Simulation summary

DFT (PBEsol) gives Nb₃Co₂PtSi₃ (space group P3m1) a volume of 15.6 Å³/atom.

PET-OMat-S (machine-learned potential) predicts that BaPdPb3 (space group I4mm) (remark: without LO-TO splitting) has a top optical phonon of 139 cm-1.

DFT (PBEsol) gives RbKC₂ (space group P1̄) a mean electron mass of 1.64 m_e.

PET-OMat-S (machine-learned potential) gives Fe2Ru9Zn (space group P4/mmm) a lowest optical phonon at the zone centre (negative if imaginary) of 83.12 cm⁻¹.